When an O atom (bonded to 3 In and 1 Zn; 3.59 Å from the defect) at an O vacancy (charge 0; the missing O was bonded to 2 In and 2 Zn; nearest metals Zn at 1.6 Å, Zn at 1.9 Å, In at 2.1 Å, In at 2.5 Å and Ga at 3.4 Å) in a-In–Ga–Zn–O with cation ratio In:Ga:Zn = 2:1:1 is calculated with HSE06 on r2SCAN geometries (remark: such values missed their lab check; a learned potential made the glass), the quadrupole coupling C_Q of ¹⁷O is 3.88 MHz.